Crystal, Space group, Case, Theory, Remark, Result
beta-gallium oxide, -, "Rh_Ga, charge +2, spin 1, on the Ga site with 6 O at a mean 2.00 Å, about Cs symmetry, nucleus: Rh with 6 O at 1.91 to 2.01 Å, part of the defect and with the most spin", r2SCAN on HSE06 geometries, -, net spin on the atom (in its Voronoi cell) 0.995 electrons
zinc-blende GaP, F-43m, "N on P's site next to a vacancy of Ga, charge -2, spin 1/2, about C1 symmetry, nucleus: P with 3 Ga at 2.33 to 2.37 Å, 3.44 Å from the atom with the most spin", r2SCAN on HSE06 geometries, -, net spin on the atom (in its Voronoi cell) 0.268 electrons
monoclinic zirconia, "P21/c, No. 14", "S_O, charge +3, spin 1/2, on the O site with 3 Zr at a mean 2.09 Å, about C1 symmetry, nucleus: S with 1 O at 1.64 Å and 4 Zr at 2.52 to 3.09 Å, part of the defect and with the most spin", DD-PBE0 on HSE06 geometries, this charge is never the stable one, net spin on the atom (in its Voronoi cell) 0.531 electrons
A-type lanthanum oxide, -, "Zr_La, charge 0, spin 1/2, about Cs symmetry, nucleus: La with 7 O at 2.36 to 2.69 Å, 4.02 Å from the atom with the most spin, mean of 2 alike", hybrid DFT (HSE06), this charge is never the stable one, net spin on the atom (in its Voronoi cell) 0.005 electrons; net d spin on the atom (in its PAW sphere) 0.003 electrons; net f spin on the atom (in its PAW sphere) 0.001 electrons
corundum (alumina), -, "V_O–Hf_Al, charge -2, spin 1/2, about C1 symmetry, nucleus: Hf with 5 O at 2.10 to 2.33 Å, part of the defect and with the most spin", PBEsol on HSE06 geometries, -, net spin on the atom (in its Voronoi cell) 0.404 electrons
monoclinic HfO2, P21/c, "Ti on Hf's site next to Y on Hf's site, charge 0, spin 1/2, about C1 symmetry, nucleus: Y with 7 O at 2.15 to 2.46 Å, part of the defect, 4.54 Å from the atom with the most spin", DD-PBE0 on HSE06 geometries, "a lower, rearranged state exists", net spin on the atom (in its Voronoi cell) 0.006 electrons
c-silicon, -, "Na_i–Au_Si, charge +1, spin 1/2, about Cs symmetry, nucleus: Si with 4 Si at 2.35 to 2.44 Å and 1 Na at 2.79 Å, 4.55 Å from the atom with the most spin, mean of 2 alike", PBEsol on HSE06 geometries, the ground state is unsure, net spin on the atom (in its Voronoi cell) 0.018 electrons
zinc-blende GaAs, F-43m, "S on As's site next to a vacancy of Ga, charge -1, spin 1/2, about Cs symmetry, nucleus: As with 4 Ga at 2.45 to 2.47 Å, 4.17 Å from the atom with the most spin, mean of 2 alike", r2SCAN on HSE06 geometries, -, net spin on the atom (in its Voronoi cell) 0.022 electrons